DFT results

Compound & Symmetry & System & Theory & Energy relative to the Cmc21 ordering with 33% unlike pairs [meV/atom] \\
\hline
AlAs$_3$Ga$_2$ & Cmc2$_1$ & Cmc21 chemical order, 44% hetero-pairs & DFT-PBEsol & 0.617 \\